Computed values

BeHgS2 in I-42d, (110) surface, 5.8 Å film | r²SCAN | ionization energy 6.45 eV
Sb2SSe2 in R3m, two-dimensional (2D) nanosheet, N = 2 layers | TASK (remark: doubtful) | ionization energy 5.80 eV
HgGeSe in P21/m, (010) surface, 9.9 Å film | HISS+SOC | ionization energy 4.54 eV
Hf3NiGe2 in Pnma, (100) surface, film thickness 5.3 Å | HSE | ionization energy 4.38 eV
Th2S2SeH2, two-dimensional (2D) nanosheet | HSE12 | ionization energy 8.07 eV
NaPSe3 in C2/m, (010) surface, film thickness 7.7 Å | HSEsol | ionization energy 5.11 eV
Ga3NPAs in Imm2, (010) surface, film thickness 3.7 Å | HSE | ionization energy 5.14 eV
Sn4SSe7 in Cm, two-dimensional (2D) nanosheet, 1-layer slab | LDA (remark: doubtful) | ionization energy 6.03 eV
HfTi2GeO8 in Immm, (001) surface, film thickness 9.8 Å | LDA+U | ionization energy 7.18 eV
BeZn3Se4 in I-42m, (100) surface, 11.0 Å film | WC | ionization energy 5.89 eV
GaAl4As5 in I-4m2, (100) surface, film thickness 6.0 Å | r2SCAN+D4 | ionization energy 5.54 eV
Hf3TiS8 in R-3m, two-dimensional (2D) nanosheet, N = 2 layers | HSEsol+SOC | ionization energy 6.74 eV
CsRbPdSe2 in Imm2, (100) surface, film thickness 3.8 Å | GGA-PBEsol | ionization energy 3.42 eV
SnSSe, two-dimensional (2D) nanosheet | HISS | ionization energy 7.24 eV
GaB4As5 in Imm2, (100) surface, film thickness 5.2 Å | HISS | ionization energy 6.04 eV
Mo2SSeTe2, two-dimensional (2D) nanosheet | r²SCAN (remark: doubtful) | ionization energy 5.35 eV